Simulation summary

Calculations on the (100) surface of Mg2Cd3S5 [I-4m2] (8.2 Å film) with HSE12s yield an electron affinity of 3.62 eV.
Calculations on a neutral S vacancy (next to 3 Hf) in a sheet of Hf2TiS4Se2 (27-atom cell) with TPSS yield an electron affinity of 5.21 eV.
With rMS-RPBEl, we obtain for an atomically thin sheet of Ge2SeTe an electron affinity of 3.38 eV.
With rSCAN, we obtain for the (110) surface of ZrSnS4 [Imma] (10.3 Å film) an electron affinity of 5.14 eV.